RPBE at r2SCAN's lattice gives the vacancy–H complex (V_Ge–H_i) in hexagonal GeO2 (charge -1, C1 symmetry, local vibrational mode: the 2nd highest of 5, a bend or wag of H across its bond to O) a harmonic frequency calculated in the 72-atom host supercell with one k-point of 1229 cm-1. PBEsol at r2SCAN's lattice gives the Zr–H complex (Zr_Al–H_i) in wurtzite AlN [P63mc, hexagonal] (charge -1, Cs symmetry, local vibrational mode: the highest of 3, mainly a stretch of Zr-H) a vibrational frequency in the harmonic approximation of 1820 cm-1. rev-vdW-DF2 gives the band of the symmetric Mo-O stretch of O bonded to Mo and Ni (one mode per cell) at the reacting site after the step MoO2Cl2 → MoO2Cl* + Cl* on bare Ni(111) (0.8 nm² cell) (remark: such values missed their lab check in r2SCAN+rVV10; the product may have lower forms) a vibrational frequency in the harmonic approximation of 815 cm-1. r2SCAN+rVV10 predicts that the band of the Si-O stretch of OH bonded to Si (the higher in wavenumber of 2 such; one mode per cell) at the reacting site after the step O-SiMe3* + ZrCp(NMe2)3 → O-Zr(C5H5)(NMe2)2* + SiMe3(NMe2) (earlier: SiMe3(NMe2) binds at O-H and loses NMe2 as HNMe2) on (101) surface of α-cristobalite SiO2 with 4.9 Q³ silanols/nm² (1.6 nm² cell) (remark: such values missed their lab check in r2SCAN+rVV10; the product may have lower forms) has a vibrational frequency in the harmonic approximation of 975 cm-1 and a harmonic frequency with H replaced by D of 966 cm-1. HSE06 at r2SCAN's lattice predicts that the Cd–Be complex (Cd_Ga–Be_i) in wurtzite GaN [P63mc, hexagonal] (charge +1, C1 but nearly Cs symmetry, local vibrational mode: the highest of 7, mainly a stretch of N-Be) has a vibrational frequency in the harmonic approximation of 967 cm-1. DFT (PBEsol) gives the band of the skeletal bend at C bonded to three C and Pt (mixed with the skeletal bend at Pt bonded to seven C and two Ru; skeletal bend at CH bonded to two C and Pt; the lower in wavenumber of 2 such; one mode per cell) at the reacting site after the step Pt(MeCp)Me3 → Pt(MeCp)Me2* + Me* on Ru(0001), with a quarter layer of O in hcp hollows (2×2) (1.0 nm² cell) (remark: such values missed their lab check in r2SCAN+rVV10; the product may have lower forms) a vibrational frequency in the harmonic approximation of 324 cm-1. DFT (r2SCAN) predicts that the Ge–N complex (Ge_In–N_O) in c-In2O3 (charge +3, C1 symmetry, local vibrational mode: the 2nd highest of 2, mainly a stretch of Ge-N) (remark: its lab check passed, but had no case like this) has a vibrational frequency in the harmonic approximation of 685 cm-1 and a harmonic frequency ω with nitrogen-15 substituted for the defect's nitrogen-14 atom of 667 cm-1. HSE06 at r2SCAN's lattice predicts that Si on In's site next to a vacancy of Ga in CuAu-I ordered InGaAs2 [P-4m2] (In and Ga in alternate (001) planes (the real alloy is mostly random), charge -2, C1 symmetry, local vibrational mode: the highest of 3) has a harmonic frequency calculated in the 64-atom host supercell with one k-point of 389 cm-1. HSE06 at r2SCAN's lattice predicts that a vacancy of Zn next to interstitial H in zinc-blende ZnSe [F-43m] (charge -1, C3v symmetry, local vibrational mode: the 2nd highest of 2, a bend or wag of H across its bond to Se, 2-fold degenerate) has a harmonic frequency calculated in the 64-atom host supercell with one k-point of 511 cm-1. rev-vdW-DF2 predicts that the band of the rock of CH3 bonded to Si (mixed with the antisymmetric Si-C stretch of CH3 bonded to Si; the 3rd highest in wavenumber of 3 such; 2 modes per cell) at the reacting site after the step S-H* + SiMe3(NMe2) → S-SiMe3* + HNMe2 on zincblende ZnS(110) surface with one H2S adsorbed per surface Zn atom and 1/3 of the molecules dissociated to SH + H (1.2 nm² cell) (remark: the product may have lower forms) has an intensity-weighted average harmonic wavenumber of 678 cm-1. DFT (r2SCAN) gives the P–vacancy complex (P_In–V_In) in cubic InP [F-43m, cubic] (charge -1, Cs symmetry, local vibrational mode: the 3rd highest of 10 found about its light atoms) (remark: further local modes may be missing) a vibrational frequency in the harmonic approximation of 366 cm-1 and a harmonic frequency calculated in the 64-atom host supercell with one k-point of 368 cm-1. DFT (r2SCAN) gives Si on B's site next to interstitial H in BN [F-43m] (charge 0, C3v symmetry, local vibrational mode: the 2nd highest of 2, 2-fold degenerate) a vibrational frequency in the harmonic approximation of 1843 cm-1, a wavenumber ν̃ in the harmonic approximation from the smaller displacement set of the XC functional comparison of 1845 cm-1 and an ω_harm (defect H → D) of 1368 cm-1. HSE06 at r2SCAN's lattice gives the Si–H complex (Si_Al–H_i) in zinc-blende AlAs (charge 0, C3v symmetry, local vibrational mode: the highest of 2, mainly a stretch of Si-H) a harmonic frequency calculated in the 64-atom host supercell with one k-point of 1780 cm-1. DFT (r2SCAN) predicts that the Cl–P complex (Cl_C–P_Si) in 4H-SiC (4H polytype, charge 0, Cs symmetry, local vibrational mode: the highest of 3, mostly of atoms other than the defect's P, in a phonon gap) (remark: its lab check passed, but had no case like this) has a vibrational frequency in the harmonic approximation of 673 cm-1 and a harmonic frequency with ¹³C replacing one ¹²C atom 1.81 Å from the defect's P of 655 cm-1. DFT (r2SCAN) gives the N–vacancy complex (N_P–V_Ga) in cubic GaP (charge -3, C3v symmetry, local vibrational mode: the 2nd highest of 2, in a phonon gap) (remark: its lab check passed, but had no case like this) a vibrational frequency in the harmonic approximation of 298 cm-1, a harmonic frequency calculated in the 64-atom host supercell with one k-point of 302 cm-1 and a harmonic frequency ω with nitrogen-15 substituted for the defect's nitrogen-14 atom of 295 cm-1. rev-vdW-DF2 gives the band of the C-C stretch of CH3 bonded to C (mixed with the antisymmetric deformation of CH3 bonded to C; one mode per cell) at the reacting site after the step Pt(MeCp)Me3 → Pt(MeCp)Me2* + Me* on clean (111) surface of iridium (1.0 nm² cell) (remark: such values missed their lab check in r2SCAN+rVV10; other bonds also changed, which the equation doesn't show; the product may have lower forms) a vibrational frequency in the harmonic approximation of 1435 cm-1. RPBE at r2SCAN's lattice predicts that Ti on Hf's site next to interstitial H in HfO2 [Pca21] (charge 0, C1 symmetry, local vibrational mode: the highest of 3, mainly a stretch of O-H) has a vibrational frequency in the harmonic approximation of 3533 cm-1. r2SCAN+rVV10 predicts that the band of the bend of GeH bonded to three Si (2 modes per cell) at the reacting site before the step Br* + H* → HBr(g) (at neighbouring atoms of two dimers in one row (Ge-Br and Ge-H)) on H/Si(001)-(2×1) (fully covered apart from the reacting sites) (2.4 nm² cell) has an intensity-weighted average harmonic wavenumber of 561 cm-1 and a harmonic frequency with H replaced by D of 400 cm-1. PBEsol at r2SCAN's lattice gives the B–Mg complex (B_Ga–Mg_Ga) in ZB GaAs (charge -1, Cs symmetry, local vibrational mode: the highest of 6) a harmonic frequency calculated in the 64-atom host supercell with one k-point of 542 cm-1. HSE06 at r2SCAN's lattice predicts that the N–N complex (N_O–N_O) in hafnium zirconium oxide HfZrO4 [Pc, monoclinic] (polar orthorhombic phase, Hf and Zr in alternate (001) planes, charge +3, at a 3-fold site of O and a 4-fold site of O, C1 symmetry, local vibrational mode: the only one, mainly a stretch of N-N) (remark: its lab check passed, but had no case like this) has a vibrational frequency in the harmonic approximation of 2037 cm-1. DFT (r2SCAN) gives N on O's site next to P on Si's site in ZrSiO4 [I41/amd] (charge +1, Cs symmetry, local vibrational mode: the only one) (remark: its lab check passed, but had no case like this; may lie within the host's longitudinal optical band) a vibrational frequency in the harmonic approximation of 1124 cm-1 and a harmonic frequency ω with nitrogen-15 substituted for the defect's nitrogen-14 atom of 1123 cm-1. rev-vdW-DF2 predicts that the band of the Ga-O stretch of OH bonded to Ga and Mo (one mode per cell) at the reacting site before the step O-MoO2Cl* + H2O → O-MoO2(OH)* + HCl (earlier: MoO2Cl2 binds at O-H and loses Cl as HCl) on a-InGaZnO4 with 6.9 surface OH sites per nm² (1.2 nm² cell) (remark: such values missed their lab check in r2SCAN+rVV10; one small patch, and a learned potential made the glass) has a vibrational frequency in the harmonic approximation of 562 cm-1. DFT (PBEsol) predicts that the band of the bend of OH bonded to two Al (mixed with the Al-O stretch of OH bonded to two Al; the 3rd highest in wavenumber of 4 such; 2 modes per cell) at the reacting site after the step O-H* + Hf(MeCp)2Me(OMe) → O-Hf(MeCp)2(OMe)* + CH4 on hydroxylated α-Al2O3(0001) (15.3 bridging OH/nm²) (1.4 nm² cell) (remark: such values missed their lab check in r2SCAN+rVV10; the product may have lower forms; less sure, as it couples to atoms that were held) has an intensity-weighted average harmonic wavenumber of 685 cm-1. HSE06 at r2SCAN's lattice gives the Al–P complex (Al_Zn–P_Te) in zinc-blende ZnTe (charge 0, C3v symmetry, local vibrational mode: the 2nd highest of 6 found about its light atoms, 2-fold degenerate) (remark: the defect has a further local mode, which wasn't calculated; further local modes may be missing) a harmonic frequency calculated in the 64-atom host supercell with one k-point of 328 cm-1.